compound, system, functional, remark, result
H-covered Si(001)-2×1, "reaction SnCl2(g) + H* → SnHCl2* (insertion in a surface bond) at a surface Si atom, 2.36 nm² cell", transition-state theory on RPBE//r²SCAN+rVV10, not checked against measurements, common logarithm of the reaction rate in s⁻¹ per open site under 1 Torr of reactant gas at 400 °C -11.6; common logarithm of the reaction rate in s⁻¹ per open site under 1 Torr of reactant gas at 600 °C -8.5; common logarithm of the reaction rate in s⁻¹ per open site under 1 Torr of reactant gas at 800 °C -6.5; common logarithm of the reaction rate in s⁻¹ per open site under 1 Torr of reactant gas at 1000 °C -5.2
α-cristobalite SiO2(101) at a single-silanol coverage of 4.9 groups/nm², "etch step (*O)3ZrF + HCl(g) → (*O)2ZrClF···*OH (HCl adding across the Zr-O back bond; Zr in place of the reacting Si atom), 1.63 nm² surface cell", transition-state theory on r²SCAN+rVV10, this method missed its lab check on barriers, log10 of the elementary-step rate per free surface site in s⁻¹ from the gas at p = 1 Torr and T = 600 °C 4.1
Cl/Si0.5Ge0.5(100)-(2×1) at a coverage of one Cl on each dimer atom, "etch step (*Ge)(*Si)(*SiCl)GeCl + HCl(g) → (*Ge)(*SiCl)GeCl2 + *SiH (HCl breaking the Ge-Si back bond), at the Ge that starts bonded to Cl at 2.16, Si at 2.41, Si at 2.47 and Ge at 2.44 Å, whose 2.41 Å bond breaks, 1.22 nm² cell", transition-state theory on RPBE//r²SCAN+rVV10, r2SCAN+rVV10 missed its lab check on barriers; a higher saddle may lie on the way; a lower path may exist; one random arrangement of the alloy; other bonds change too, log10 of the elementary-step rate per free surface site in s⁻¹ from the gas at p = 1 Torr and T = 25 °C -37.5; log10 of the elementary-step rate per free surface site in s⁻¹ from the gas at p = 1 Torr and T = 250 °C -20.3; log10 of the elementary-step rate per free surface site in s⁻¹ from the gas at p = 1 Torr and T = 600 °C -11.0
otherwise H-covered Ge(001) with a (2×1) reconstruction, "reaction Si2H6(g) → Si2H5* + H* (dissociative adsorption) at the two atoms of one dimer (bare Ge and bare Ge), 2.56 nm² surface cell", transition-state theory on r²SCAN+rVV10, this method missed its lab check on barriers, "common logarithm of the barrier-crossing frequency per free site, in s⁻¹, from the gas at 1 Torr and 300 °C 1.4; common logarithm of the barrier-crossing frequency per free site, in s⁻¹, from the gas at 1 Torr and 400 °C 1.5; common logarithm of the barrier-crossing frequency per free site, in s⁻¹, from the gas at 1 Torr and 500 °C 1.5; log₁₀ of the first-order rate constant for reaction from the adsorbed state, in s⁻¹, at 300 °C 8.2; log₁₀ of the first-order rate constant for reaction from the adsorbed state, in s⁻¹, at 400 °C 8.8; log₁₀ of the first-order rate constant for reaction from the adsorbed state, in s⁻¹, at 500 °C 9.2"